* rhombohedral Ba₂SrCa₃As₆ (R32, rhombohedral): PET-MAD-S 1.6+D3(BJ) (machine-learned potential) transverse speed of sound in a polycrystal 2.406 km/s, elastic Debye temperature 256.4 K
* tetragonal AlB₂N₂P (I4̄m2, tetragonal): GGA-PBEsol transverse speed of sound in a polycrystal 7.197 km/s, elastic Debye temperature 1124 K
* Hf2InN2 (P2/m): rVV10 transverse speed of sound in a polycrystal 2.326 km/s, elastic Debye temperature 298.0 K
* monoclinic Ba₄AsBrCl₄ (Cm, monoclinic): PET-OMat-S (machine-learned potential) transverse speed of sound in a polycrystal 1.687 km/s, elastic Debye temperature 165.5 K
* cubic La₄SeO₃ (Pm3̄m, cubic): PET-OMAD-S (machine-learned potential) transverse speed of sound in a polycrystal 2.865 km/s, elastic Debye temperature 348.7 K
* monoclinic Pd₂P₄S₁₁O (P2, monoclinic): GGA-PBEsol transverse speed of sound in a polycrystal 1.969 km/s, elastic Debye temperature 237.2 K
* monoclinic InGaS₂Te (Cc, monoclinic): PET-MAD-S 1.6 (machine-learned potential) transverse speed of sound in a polycrystal 1.909 km/s, elastic Debye temperature 205.3 K
* monoclinic Sr₃CaSb₈ (Cm, monoclinic): PET-OMat-S (machine-learned potential) transverse speed of sound in a polycrystal 1.810 km/s, elastic Debye temperature 189.1 K
* Nb6IrPt (Pm-3): PET-OMAD-S (machine-learned potential) transverse speed of sound in a polycrystal 2.645 km/s, elastic Debye temperature 344.3 K
* orthorhombic La₂Co₅NiCu₄ (Cmmm, orthorhombic): PET-OMat-S (machine-learned potential) transverse speed of sound in a polycrystal 2.406 km/s, elastic Debye temperature 326.1 K
* monoclinic Mg₄ZnS₂TeSe₂ (Cm, monoclinic): MACE-MPA-0 (machine-learned potential) transverse speed of sound in a polycrystal 2.347 km/s, elastic Debye temperature 263.9 K
* BiAsTa2O8 (P-1): GGA-PBEsol transverse speed of sound in a polycrystal 2.512 km/s, elastic Debye temperature 350.3 K
* monoclinic Hf₃ZrGe₄ (Cm, monoclinic): PET-OMAD-S (machine-learned potential) transverse speed of sound in a polycrystal 2.422 km/s, elastic Debye temperature 306.8 K
* tetragonal Mn₃FeAl₄ (P4/mmm, tetragonal): r²SCAN (remark: doubtful: it relaxed to a cell whose proportions differ from the given one's by over 8%) transverse speed of sound in a polycrystal 3.470 km/s, elastic Debye temperature 487.2 K
* orthorhombic GaAl₃N₂P₂ (Cmm2, orthorhombic): GGA-PBEsol transverse speed of sound in a polycrystal 4.278 km/s, elastic Debye temperature 576.7 K
* triclinic Mg₃Hf₄Zr₂ (P1̄, triclinic): PET-OMAD-S (machine-learned potential) transverse speed of sound in a polycrystal 1.944 km/s, elastic Debye temperature 230.0 K